Simulation summary

compound; case; functional; remark; result
amorphous In-Zn-O with In:Zn = 1:5; "H atom (neighbours Zn at 1.69 Å (which has 4 O), Zn at 1.73 Å (3 O); nearest O at 2.31 and 2.50 Å) at interstitial H (charge 0; as H on metal; nearest metals Zn at 1.7 Å, Zn at 1.7 Å, Zn at 2.4 Å, Zn at 2.7 Å and Zn at 2.8 Å)"; HSE06 on r²SCAN geometries; "a learned potential made the glass; this form is never the stable one in HSE06"; s-like net spin within the atom's PAW radius 0.181 electrons
Al(CH₃CH(CH₂)CH₃)2F* decomposition to Al(CH₃CH(CH₂)CH₃)F* and CH₃CH(CH₂)CH₃* on the Al-terminated (110) surface of Al₃Ti; -; rev-vdW-DF2; this method puts whole depositions too far uphill; reaction energy relative to isolated adsorbed species, without coadsorbate interactions -0.10 eV
cubic boron nitride; B-site P; HSE06; "a charge may not be stable; the host's gap may be too narrow"; "E(2+/+) - E_VBM 4.28 eV; E_CBM - E(2+/+) 1.51 eV; E(+/0) - E_VBM 4.37 eV; E_CBM - E(+/0) 1.42 eV"
layered hexagonal (held flat) ZnO with Li on 8.33% of the cation sites and In on 8.33% of the cation sites; stress-free, one quasi-random Zn40Li4In4O48 cell; r²SCAN+rVV10; not checked against measurements; ΔE relative to wurtzite 62.9 meV per formula unit